Simulation summary

Q: What does r2SCAN shifted to the HSE06 gap give for Ba2ZnB2S6 [C2/m]?
A: The refractive index at 589 nm (at 14° from c) is 2.14, the refractive index at 589 nm (at 12° from a) is 2.47 and the refractive index at 589 nm (along b) is 2.52.

Task: estimate the r2SCAN shifted to the HSE06 gap result for Fr3BiF7 [#8].
Answer: refractive index at 589 nm (at 19° from a) 1.61, refractive index at 589 nm (at 60° from c) 1.63 and refractive index at 589 nm (along b) 1.63

Q: What does r2SCAN+rVV10 shifted to the HSE06 gap give for AgMn(IO3)4 [#2]?
A: The refractive index at 589 nm (at 51° from a) is 2.06, the refractive index at 589 nm (at 39° from b) is 2.16 and the refractive index at 589 nm (at 9° from c) is 2.18.

Task: estimate the r2SCAN shifted to the HSE06 gap result for Ag2CdZnF8 [#2].
Answer: refractive index at 589 nm (at 45° from c) 1.62, refractive index at 589 nm (at 44° from b) 1.91 and refractive index at 589 nm (at 34° from a) 2.02

Task: estimate the r2SCAN+rVV10 shifted to the HSE06 gap result for C4H12CuN10O8 [#14].
Answer: refractive index at 589 nm (at 7° from c) 1.68, refractive index at 589 nm (nearly perpendicular to the bc plane) 1.96 and refractive index at 589 nm (along b) 2.11

Q: What does r2SCAN shifted to the HSE06 gap give for Li4HP5O15 [#2]?
A: The refractive index at 589 nm (at 44° from c) is 1.59, the refractive index at 589 nm (at 48° from c) is 1.60 and the refractive index at 589 nm (at 46° from a) is 1.61.

Q: What does r2SCAN+rVV10 shifted to the HSE06 gap give for C30H28N4 [P-1]?
A: The refractive index at 589 nm (at 45° from c) is 1.61, the refractive index at 589 nm (at 10° from a) is 1.85 and the refractive index at 589 nm (at 46° from c) is 2.18.

Task: estimate the r2SCAN+rVV10 shifted to the HSE06 gap result for C4H3N2O3PZn [#14].
Answer: refractive index at 589 nm (along b) 1.66, refractive index at 589 nm (at 49° from c) 1.85 and refractive index at 589 nm (at 20° from a) 1.90